DFT results

Within DFT (r2SCAN), orthorhombic AlSc2N3 (Pmn2_1) is found to have a formation energy per atom of -1.85 eV/atom.
Within a photovoltaic cell's simulation (drift-diffusion from r²SCAN and HSE06, with an input set by hand), K3Cu3P2 (R-3m) (light: 638, lifetime: 1, gap: HSE06, bands: semilocal, shift: -0.3) (remark: with an input set by hand) is found to have a ηPV (638 nm laser illumination) of 49.4 %, an open-circuit voltage under 638 nm laser illumination of 1.28 V, a zero-bias spectral responsivity (SR) at a laser wavelength of 638 nm of 487 mA/W and a fill factor (FF) under a 638 nm laser of 79 %.